Simulation summary

According to DFT (PBEsol), Fe5CoAl2 [Pbam] (on the lattice of Fe5CoGa2) has a magnetization M of 1.59 μB per atom.
At the AM05 level, YCdAl₄ [F4̄3m, No. 216] shows an atomic volume of 19.4 Å^3/atom.
According to SevenNet-l3i5 (machine-learned potential), Mg3WPd12 [P4/mmm] has a Voigt–Reuss–Hill shear modulus of 48.75 GPa, a polycrystalline Young's modulus (Hill) of 131.4 GPa, an elastic stiffness c11 of 187.7 GPa, an elastic stiffness c12 of 124.4 GPa, an elastic stiffness c13 of 123.4 GPa and an elastic stiffness c33 of 177.6 GPa.
According to EAM (force field), FePd₂ [Pnma, No. 62] has an atomic volume of 13.8 Å^3/atom.
At the PET-OMat-S (machine-learned potential) level, Ba₂AlP₂ [Cmc2₁, No. 36] (remark: without LO-TO splitting) shows a highest Γ-point phonon frequency of 395 cm-1.
At the DFT (PBEsol) level, Nb₄Co₃Ni [Amm2, No. 38] shows a density of electronic states g(E) within roughly 0.2 eV on either side of the Fermi level of 1.017 states/eV per atom.
At the DFT (PBEsol) level, CdPb₂Sn₃Te₅Se [Cm, No. 8] shows a ΔEf of -0.32 eV per atom.
At the PET-MAD-S 1.6 (machine-learned potential) level, CaIr₂Ga₂ [P4/mbm, No. 127] shows an incompressibility of 153 GPa.